{"formula": "AlMe2Cl adsorbed on bare 4H-SiC(11-20)", "case": "adsorbed without dissociation, 0.93/nm²", "xc": "ωB97M-V//r2SCAN+rVV10", "remark": "the same calculation in r2SCAN+rVV10 missed its lab check; counts from the monomer, though the vapour can be largely dimers", "adsorption energy (negative if bound) [eV]": -3.51}
{"formula": "H₂S on the bare Cu₂O(111) surface", "case": "adsorbed without dissociation, 0.81/nm²", "xc": "ωB97M-V//r2SCAN+rVV10", "remark": "not checked against measurements; distant slab atoms move, so it may depend on the cell's size; the surface is metastable, as it has a lower form", "adsorption energy (negative if bound) [eV]": -1.30}
{"formula": "WOI₄ surface species on an WSi₂(112) slab (tetragonal, Si-terminated)", "xc": "rev-vdW-DF2", "remark": "this method missed its lab check; the surface itself rearranges; some starts fell apart, so it may be short-lived", "adsorption energy (negative if bound) [eV]": -3.67, "formation energy (against W(s), HI(g), H2O(g) and H2(g)) [eV]": -4.82}
{"formula": "Hf(NMe2)4 adsorbed on bare rutile TiO2(110)", "case": "coverage 0.87 per nm², intact", "xc": "HSE06-D3//r2SCAN+rVV10", "remark": "not checked against measurements; partly dissociated, with a bond stretched by over 18%; the gap nearly closes, so it's sensitive to the cell and method; depends on the slab's thickness; at best metastable, as a reacted form is lower in r2SCAN+rVV10", "adsorption energy (negative if bound) [eV]": -2.81}
{"formula": "H2O adsorbed on bare zinc-blende ZnS(110)", "case": "adsorbed without dissociation, 0.82/nm²", "xc": "r2SCAN+rVV10", "remark": "this method missed its lab check", "adsorption energy (negative if bound) [eV]": -0.98}
{"formula": "SiMe3(NMe2) adsorbed on bare hexagonal La2O3(0001)", "case": "adsorbed without dissociation, 0.83/nm²", "xc": "ωB97M-V//r2SCAN+rVV10", "remark": "not checked against measurements", "adsorption energy (negative if bound) [eV]": -1.01}
{"formula": "CO on the bare MgO(100) surface", "case": "adsorbed without dissociation, 0.71/nm²", "xc": "RPBE-D3//r2SCAN+rVV10", "adsorption energy (negative if bound) [eV]": -0.24}
{"formula": "SiPh(OMe)3 adsorbed on bare Cu(111)", "case": "coverage 0.67 per nm², intact", "xc": "rev-vdW-DF2", "remark": "the same calculation in r2SCAN+rVV10 missed its lab check", "adsorption energy (negative if bound) [eV]": -1.06}
{"formula": "ZnMe2 adsorbed on amorphous SiO2 with 4.1 OH per nm²", "case": "coverage 0.69 per nm², intact", "xc": "HSE06-D3//r2SCAN+rVV10", "remark": "the same calculation in r2SCAN+rVV10 missed its lab check; one small patch, and a learned potential made the glass; the surface is metastable, as it has a lower form", "adsorption energy (negative if bound) [eV]": -0.72}
{"formula": "trisilylamine adsorbed on bare rutile SnO2(110)", "case": "adsorbed without dissociation, 0.78/nm²", "xc": "rev-vdW-DF2//r2SCAN+rVV10", "remark": "not checked against measurements; depends on the slab's thickness; at best metastable, as a reacted form is lower in r2SCAN+rVV10", "adsorption energy (negative if bound) [eV]": -1.34}
{"formula": "WCl₅ adsorbed on the fluorinated α-Al₂O₃(0001) surface with a bridging F density of 15.3 nm⁻²", "case": "adsorbed without dissociation, 0.73/nm²", "xc": "r2SCAN+rVV10", "remark": "not checked against measurements", "adsorption energy (negative if bound) [eV]": -0.39}
{"formula": "AlH2Br adsorbed on Al-terminated γ-TiAl(110)", "xc": "optB88-vdW//rev-vdW-DF2", "remark": "the same calculation in rev-vdW-DF2 missed its lab check; a bond is so stretched that an adsorbate may be little more than its pieces", "adsorption energy (negative if bound) [eV]": -2.10, "formation energy (against Al(s), HBr(g) and H2(g)) [eV]": -2.48}